According to r2SCAN+rVV10, Zn in place of Al at the 180° domain wall on (10-10) in wurtzite AlN (the zigzag inversion boundary IDB*, charge -1, one defect per 93 Å² of wall) has a shortest bond of Zn (at its best place at the wall) of 1.98 Å, a Bader charge of Zn (at its best place at the wall) of 1.09 e, a shortest bond of Zn (in its preferred domain) of 2.01 Å and a Bader charge of Zn (in its preferred domain) of 1.09 e.